crystal; symmetry; system; theory; remark; result
SnGeSiN₄; #11; -3% biaxial strain in (001), no Poisson relaxation; DFT-LDA; -; "mean distance to the nearest neighbour 1.769 Å; shortest distance from Sn to its first shell of neighbours 1.949 Å; longest distance from Sn to its first shell of neighbours 1.999 Å"
Ti₅SiN₈; #82; under uniaxial strain of +1% in the [100] direction; DFT (PBE); doubtful: the differences between the cells may be largely numerical noise or rounding; mean distance to the nearest neighbour 1.859 Å
Sn₂InAgLi₄; #166; under uniaxial strain of +1.5% in the [112̄0] direction, other dimensions fixed; DFT (PBE); -; "mean distance to the nearest neighbour 2.832 Å; shortest distance from Ag to its first shell of neighbours 2.834 Å; longest distance from Ag to its first shell of neighbours 2.910 Å"
CuNiCo; #107; under uniaxial strain of +1% in the [110] direction, other dimensions fixed; DFT (PBEsol); -; "mean distance to the nearest neighbour 2.431 Å; shortest distance from Cu to its first shell of neighbours 2.477 Å; longest distance from Cu to its first shell of neighbours 2.531 Å"
SnAgNa₂; #194; under uniaxial strain of +2.25% in the [0001] direction, other dimensions fixed; DFT (PBE); -; "mean distance to the nearest neighbour 3.056 Å; shortest distance from Sn to its first shell of neighbours 2.807 Å; longest distance from Sn to its first shell of neighbours 2.807 Å"
ZnO; -; +1.5% biaxial strain in (0001), no Poisson relaxation; DFT (PBEsol); -; "mean distance to the nearest neighbour 1.990 Å; shortest distance from Zn to its first shell of neighbours 1.990 Å; longest distance from Zn to its first shell of neighbours 1.996 Å"
Ba2FeNbO6; P4/mmm; +2% biaxial strain in the (001) plane, other dimensions held; DFT (PBEsol); -; "mean distance to the nearest neighbour 2.162 Å; shortest distance from Nb to its first shell of neighbours 1.956 Å; longest distance from Nb to its first shell of neighbours 2.037 Å"
ScInO₃; #221; lattice fixed to that of InAlO₃; r2SCAN meta-GGA; -; "mean distance to the nearest neighbour 1.985 Å; mean distance from the Sc site to its 6 nearest neighbours 1.833 Å"
BaCaTi2O6; P4/mmm; on the lattice of BaSrTi2O6; r2SCAN meta-GGA; -; "mean distance to the nearest neighbour 2.121 Å; mean distance from the Ca site to its 12 nearest neighbours 2.747 Å"
Hf₂SiN₄; #122; +2.4% biaxial strain in (001), no Poisson relaxation; DFT (PBE); -; "mean distance to the nearest neighbour 1.860 Å; shortest distance from Si to its first shell of neighbours 1.769 Å; longest distance from Si to its first shell of neighbours 1.769 Å"
ordered Sn₀.₂₅Si₀.₇₅; #115; +5.4% shear, axes [100] and [001]; DFT (PBEsol); -; "mean distance to the nearest neighbour 2.415 Å; shortest distance from Si to its first shell of neighbours 2.366 Å; longest distance from Si to its first shell of neighbours 2.584 Å"
NbBiSr₂O₆; #25; lattice fixed to that of Ba₂BiNbO₆; DFT (PBEsol); -; "mean distance to the nearest neighbour 2.088 Å; mean distance from the Sr site to its 8 nearest neighbours 2.795 Å"
Ga₂Pd₂Ce; #129; +1.5% biaxial strain in (110), no Poisson relaxation; DFT (PBEsol); -; "mean distance to the nearest neighbour 2.648 Å; shortest distance from Pd to its first shell of neighbours 2.490 Å; longest distance from Pd to its first shell of neighbours 2.555 Å"
luzonite-type In₀.₂₅Ga₀.₇₅As; -; +2.4% biaxial strain in (001), no Poisson relaxation; DFT (PBEsol); -; "mean distance to the nearest neighbour 2.522 Å; shortest distance from As to its first shell of neighbours 2.506 Å; longest distance from As to its first shell of neighbours 2.630 Å"
HfSi3O8; P2/m; on the lattice of GeSi3O8; r2SCAN meta-GGA; -; "mean distance to the nearest neighbour 1.756 Å; mean distance from the Hf site to its 6 nearest neighbours 1.981 Å"
Cs₆OCl₄; #167; +2% biaxial strain in (0001), no Poisson relaxation; DFT (PBE); -; "mean distance to the nearest neighbour 3.154 Å; shortest distance from Cl to its first shell of neighbours 3.490 Å; longest distance from Cl to its first shell of neighbours 3.992 Å"